chalcopyrite copper gallium telluride | PBEsol | polycrystalline shear modulus in the Voigt-Reuss-Hill approximation 26.83 GPa | VRH-averaged elastic modulus E 69.45 GPa | elastic stiffness c11 79.50 GPa | elastic stiffness c12 45.09 GPa | elastic stiffness c13 44.57 GPa [observed: Young's modulus 60.4 GPa (chalcopyrite, ultrasound)]
ZnTiO3 (space group Pm-3m), at 3 GPa | MACE-MPA-0 (machine-learned potential) | polycrystalline shear modulus in the Voigt-Reuss-Hill approximation 49.73 GPa | VRH-averaged elastic modulus E 137.5 GPa | elastic stiffness c11 337.6 GPa | elastic stiffness c12 122.8 GPa | elastic stiffness c44 27.98 GPa
Ge3Si7Sn2 (space group No. 8) | PET-MAD-S 1.6 (machine-learned potential) | polycrystalline shear modulus in the Voigt-Reuss-Hill approximation 42.94 GPa | VRH-averaged elastic modulus E 107.3 GPa | Hill-averaged Poisson ratio 0.249 | hardness (Vickers, empirical estimate) 6.484 GPa | longitudinal wave speed c_L in a polycrystal 5.710 km/s | speed of sound (shear waves, polycrystal) 3.302 km/s
zinc germanium nitride (ZnGeN2) (space group No. 160) | r2SCAN | polycrystalline shear modulus in the Voigt-Reuss-Hill approximation 84.48 GPa | VRH-averaged elastic modulus E 216.9 GPa | elastic stiffness c11 304.4 GPa | elastic stiffness c12 116.5 GPa | elastic stiffness c13 83.25 GPa | elastic stiffness c33 327.9 GPa
PtNiGeSi (space group Pmc21) | PET-OMat-S (machine-learned potential) | polycrystalline shear modulus in the Voigt-Reuss-Hill approximation 57.36 GPa | VRH-averaged elastic modulus E 152.6 GPa
CoNiAl2 (space group Fm-3m) | EAM (force field) | polycrystalline shear modulus in the Voigt-Reuss-Hill approximation 27.00 GPa | VRH-averaged elastic modulus E 75.21 GPa | elastic stiffness c11 123.2 GPa | elastic stiffness c12 113.4 GPa | elastic stiffness c44 68.30 GPa | Hill-averaged Poisson ratio 0.393
TiO2(B) (space group C2/m) | LDA | polycrystalline shear modulus in the Voigt-Reuss-Hill approximation 66.95 GPa | VRH-averaged elastic modulus E 181.4 GPa [observed: TiO2 (phase not stated): shear modulus 111.5 GPa (ceramic, pore-free); TiO2 (rutile, P42/mnm): Young's modulus 293 GPa (isotropic average)]
CsKI2 (space group R-3m), at 2 GPa | PBE | polycrystalline shear modulus in the Voigt-Reuss-Hill approximation 6.33 GPa | VRH-averaged elastic modulus E 17.10 GPa | elastic stiffness c11 26.80 GPa | elastic stiffness c12 11.40 GPa | elastic stiffness c13 17.74 GPa